First-principles data

r²SCAN+rVV10 predicts that Ta2O3 [P4/m] has a net magnetization of 0.00 Bohr magnetons per atom.